Simulation summary

Calculations on monoclinic Cu2CdSnTe2Se2 in C2, no. 5 with HSE06 yield a calculated band gap of 0.69 eV.
Calculations on orthorhombic Li5AlO4 in Pmmn, no. 59 with r²SCAN yield a calculated band gap of 5.76 eV.
With HSE06, we obtain for tetragonal AgGaSnS4 in I-4, no. 82 a calculated band gap of 1.92 eV.
With r²SCAN, we obtain for orthorhombic Li3Sr3Ni4N4 in Immm, no. 71 a calculated band gap of 0.00 eV.
Calculations on orthorhombic CuGeAsTe in I212121, no. 24 with r2SCAN+rVV10 yield a calculated band gap of 0.00 eV.
With PBE0, we obtain for monoclinic Na2Er(CO3)(PO4) in P21/m, no. 11 (remark: 4f levels left out) a calculated band gap of 7.15 eV.
With DD-RSH-CAM with spin-orbit coupling, we obtain for CuAl3As2Te2 in P-4m2 a calculated band gap of 1.65 eV.
Calculations on monoclinic Cu2HgSiSeS3 in Cm, no. 8 with HSE06 yield a calculated band gap of 1.39 eV.